trigonal Hf1 N3 Ta2 (P-3m1, trigonal)
functional: PET-OMat-S (machine-learned potential)
volume: 11.1 Å^3/atom